Calculated properties

* reaction Cu(hfac)(vtms)* → Cu(vtms)* + hfac* on Al/Cu-terminated θ-CuAl2(101), hfac: hexafluoroacetylacetonate, vtms: vinyltrimethylsilane, SiC5H12: harmonic transition-state theory on RPBE//rev-vdW-DF2 (remark: the surface itself rearranges) log10 k$_{b}$ (s⁻¹ per site, unit coverages) at 300 °C 12.5
* decomposition of surface-bound HCOOH to surface-bound CHOH and O on Ru(10$\bar{1}$5) already carrying 8.9 O adatoms per nm², 1.35 nm² surface supercell: harmonic transition-state theory on r²SCAN+rVV10//rev-vdW-DF2 (remark: the same calculation in rev-vdW-DF2 missed its lab check on clean surfaces' barriers; the layer rearranges into a higher form than its reference, and a lower one may exist; the barrier may be too high, as the path starts above the reactants' lowest state; the search may have missed a lower arrangement of the layer) log10 k$_{b}$ (s⁻¹ per site, unit coverages) at 300 °C 4.0
* SiH$_{2}$I$_{2}$* → SiH$_{2}$I* + I* on Cl-precovered Co/Si-terminated CoSi(100) (8.5 Cl/nm²), 1.17 nm² surface supercell: harmonic transition-state theory on r²SCAN+rVV10//rev-vdW-DF2 (remark: the same calculation in rev-vdW-DF2 missed its lab check on clean surfaces' barriers; the surface itself rearranges; the layer rearranges into a higher form than its reference, and a lower one may exist; the saddle has no imaginary mode on a rigid slab; the barrier may be too low, as DFT didn't follow the whole path; the slab's lower magnetic state isn't used) log10 k$_{b}$ (s⁻¹ per site, unit coverages) at 300 °C 0.4
* reaction H2O2* → 2 OH* on Rh(111) precovered with 1.3 hfac per nm², 1.57 nm² cell, hfac: hexafluoroacetylacetonate: harmonic transition-state theory on r²SCAN+rVV10//rev-vdW-DF2 (remark: the same calculation in rev-vdW-DF2 missed its lab check on clean surfaces' barriers; the saddle is mainly another motion than the bond's breaking; the slab's lower magnetic state isn't used) log10 k$_{b}$ (s⁻¹ per site, unit coverages) at 300 °C -13.6
* the reaction CH3CH2CH2CH3* → CH3CH2CH2CH2* + H* on Co/Si-terminated CoSi2(110): harmonic transition-state theory on RPBE//rev-vdW-DF2 log10 k$_{b}$ (s⁻¹ per site, unit coverages) at 300 °C 6.0, log10 of the reaction probability per gas-surface collision at 300 °C -15.2
* *Ni(PF$_{3}$)$_{4}$ → *Ni(PF$_{3}$)$_{3}$ + *PF$_{3}$ on the Al-terminated (10$\bar{1}$1) facet of Ni$_{2}$Al$_{3}$: harmonic transition-state theory on optB88-vdW//rev-vdW-DF2 (remark: the same calculation in rev-vdW-DF2 missed its lab check on barriers; an adsorbate has partly split; only an estimate, as no saddle converged) log10 k$_{b}$ (s⁻¹ per site, unit coverages) at 300 °C -13.7
* SiHCl$_{3}$* → SiHCl$_{2}$* + Cl* on Si-terminated C54-TiSi$_{2}$(111) with 5.9 I/nm² preadsorbed, 1.36 nm² surface supercell: harmonic transition-state theory on r²SCAN+rVV10//rev-vdW-DF2 (remark: the same calculation in rev-vdW-DF2 missed its lab check on clean surfaces' barriers; the surface itself rearranges; an adsorbed state may be short-lived; the layer has a lower arrangement that the search missed; only an estimate, as no saddle converged) log10 k$_{b}$ (s⁻¹ per site, unit coverages) at 300 °C -1.2
* the reaction SiH2CH3* → SiHCH3* + H* on Ni/Si-terminated NiSi(010) (axes b < a < c): harmonic transition-state theory on RPBE//rev-vdW-DF2 (remark: the path may not begin at the reactant's pose; no saddle, as the path falls straight to the products) log10 k$_{b}$ (s⁻¹ per site, unit coverages) at 300 °C 7.5